Computed values

| Crystal | Symmetry | Case | Theory | Result |
|---|---|---|---|---|
| Pb$_2$ZrTiO$_6$ | P4mm | +1% biaxial strain in the (001) plane, other dimensions held | LDA | average nearest-neighbor distance 2.065 Å; shortest bond length from Zr to its first coordination sphere 1.974 Å; longest Zr–neighbour distance in the first coordination sphere 2.051 Å |
| FePtNi | P3m1 | +2% biaxial strain in the (0001) plane, other dimensions held | PBEsol | average nearest-neighbor distance 2.526 Å; shortest bond length from Ni to its first coordination sphere 2.461 Å; longest Ni–neighbour distance in the first coordination sphere 2.693 Å |
| ordered W$_{0.5}$Mo$_{0.5}$ | R3 | -3.6% biaxial strain in the (10-10) plane, other dimensions held | r2SCAN | average nearest-neighbor distance 2.525 Å; shortest bond length from W to its first coordination sphere 2.447 Å; longest W–neighbour distance in the first coordination sphere 3.082 Å |
| Ru$_3$CoNi$_4$ | P2/m | +3.38% shear strain between [001] and [010] | PBEsol | average nearest-neighbor distance 2.493 Å; shortest bond length from Ru to its first coordination sphere 2.491 Å; longest Ru–neighbour distance in the first coordination sphere 2.600 Å |
| Ir$_5$B$_4$ | P6$_3$/mmc | +3% biaxial strain in the (0001) plane, other dimensions held | PBEsol | average nearest-neighbor distance 2.180 Å; shortest bond length from B to its first coordination sphere 2.109 Å; longest B–neighbour distance in the first coordination sphere 2.507 Å |
| InGa$_2$N$_3$ | R3 | +2.4% biaxial strain in the (0001) plane, other dimensions held | PBE | average nearest-neighbor distance 2.028 Å; shortest bond length from Ga to its first coordination sphere 1.973 Å; longest Ga–neighbour distance in the first coordination sphere 2.086 Å |
| ordered Hf$_{0.5}$Ti$_{0.5}$I$_4$ | P2 | +1% uniaxial strain along [010], other dimensions held | PBE+D3(BJ) | average nearest-neighbor distance 2.713 Å; shortest bond length from I to its first coordination sphere 2.583 Å; longest I–neighbour distance in the first coordination sphere 2.992 Å |
| Ag$_3$Sn | Pmmn | on the lattice of Cu3Sn | PBE | average nearest-neighbor distance 2.695 Å; average distance from the Ag site to its 12 nearest neighbors 2.747 Å |
| ordered GaP$_{0.25}$As$_{0.75}$ | Amm2 | +3.6% uniaxial strain along [100], other dimensions held | PBE | average nearest-neighbor distance 2.459 Å; shortest bond length from P to its first coordination sphere 2.423 Å; longest P–neighbour distance in the first coordination sphere 2.482 Å |
| GaScBN$_3$ | P3m1 | on the lattice of GaAlBN3 | PBE | average nearest-neighbor distance 1.724 Å; average distance from the Sc site to its 4 nearest neighbors 1.959 Å |
| GeSiO4 | Cmmm | +1.12% shear strain between [001] and [100] | PBEsol | average nearest-neighbor distance 1.807 Å; shortest bond length from O to its first coordination sphere 1.798 Å; longest O–neighbour distance in the first coordination sphere 1.926 Å |
| Ga$_3$NAs$_2$ | P3m1 | +1% uniaxial strain along [0001], other dimensions held | PBE | average nearest-neighbor distance 2.238 Å; shortest bond length from N to its first coordination sphere 1.968 Å; longest N–neighbour distance in the first coordination sphere 1.968 Å |
| AgAuTe | Cmcm | -4.5% uniaxial strain along [001], other dimensions held | PBEsol | average nearest-neighbor distance 2.700 Å; shortest bond length from Au to its first coordination sphere 2.694 Å; longest Au–neighbour distance in the first coordination sphere 2.906 Å |
| RbAgCl$_2$ | P-3m1 | on the lattice of RbAgBr2 | PBE | average nearest-neighbor distance 3.099 Å; average distance from the Cl site to its 3 nearest neighbors 2.991 Å |
| InGaPAs | P-4m2 | +1.5% biaxial strain in the (001) plane, other dimensions held | PBEsol | average nearest-neighbor distance 2.493 Å; shortest bond length from Ga to its first coordination sphere 2.430 Å; longest Ga–neighbour distance in the first coordination sphere 2.489 Å |
| PbI$_2$ | - | atomically thin sheet | PBE | average nearest-neighbor distance 3.274 Å; out-of-plane distance between the outermost atoms 3.724 Å; unit cell dimension a 4.665 Å; average distance from the I site to its 3 nearest neighbors 3.274 Å |
| YTiO$_2$S | P4/mmm | on the lattice of PrTiO2S | PBE | average nearest-neighbor distance 2.233 Å; average distance from the Y site to its 12 nearest neighbors 3.014 Å |
| Mo4STe7 | P3m1 | +2.4% biaxial strain in the (0001) plane, other dimensions held | rev-vdW-DF2 | average nearest-neighbor distance 2.700 Å; shortest bond length from Te to its first coordination sphere 2.738 Å; longest Te–neighbour distance in the first coordination sphere 2.758 Å |
| 1T''-NbTe$_2$ | - | +1.6% biaxial strain in the (001) plane, other dimensions held | r2SCAN+D3(BJ) | average nearest-neighbor distance 2.749 Å; shortest bond length from Te to its first coordination sphere 2.672 Å; longest Te–neighbour distance in the first coordination sphere 2.920 Å |
| CdZnPt$_2$F$_{12}$ | P-1 | -4.5% biaxial strain in the (001) plane, other dimensions held | PBE | average nearest-neighbor distance 1.979 Å; shortest bond length from Cd to its first coordination sphere 2.232 Å; longest Cd–neighbour distance in the first coordination sphere 2.241 Å |
| ordered Mg$_{0.5}$Cd$_{0.5}$Te | P3m1 | +4.5% shear strain between [1-100] and [0001] | PBE | average nearest-neighbor distance 2.830 Å; shortest bond length from Mg to its first coordination sphere 2.818 Å; longest Mg–neighbour distance in the first coordination sphere 2.835 Å |
| ZnLa$_2$O$_4$ | I4/mmm | +3.38% shear strain between [110] and [001] | PBEsol | average nearest-neighbor distance 2.134 Å; shortest bond length from La to its first coordination sphere 2.275 Å; longest La–neighbour distance in the first coordination sphere 2.275 Å |
| NbMoAs$_2$ | Pmm2 | +3% biaxial strain in the (010) plane, other dimensions held | PBEsol | average nearest-neighbor distance 2.607 Å; shortest bond length from Mo to its first coordination sphere 2.599 Å; longest Mo–neighbour distance in the first coordination sphere 2.600 Å |
| Rb$_5$AuSb$_2$ | R-3m | on the lattice of K5AuSb2 | PBE | average nearest-neighbor distance 3.253 Å; avg. 1NN shell distance (Rb site) 3.870 Å |